DFT results

With transition-state theory on r2SCAN+rVV10, we obtain for the reaction B-N + H2 → B-H + H-N of one molecule with one B-N bond in amorphous sp²-bonded BN (at one 1.45 Å bond picked as typical, with the attacked B bonded to 3 N, and the leaving N to 3 B at angles of 116° and 130° to the bond) (remark: not checked against measurements; the glass is a bond-switching model; may be several orders of magnitude too high; the attacked bond doesn't fully break; no tunnelling or back reaction) a log10 of the rate constant in s⁻¹ from the pre-reaction complex at 25 °C of 1.5 and a log₁₀ k_eff (effective rate per bond in s⁻¹, equilibrium with 1 bar gas, 25 °C) of -28.1.

With r2SCAN+rVV10, we obtain for layered hexagonal phase of Ga0.75Sc0.25N with a gadolinium cation fraction of 2.08%, constrained to stay flat (stress-free, Ga35Sc12GdN48 SQS supercell, one configuration) an ECN of Ga of 3.9, an average bond length l_av of Ga of 1.989 Å, an ECN of Sc of 4.6, an average bond length l_av of Sc of 2.119 Å, an ECN of Gd of 4.7 and an average bond length l_av of Gd of 2.250 Å.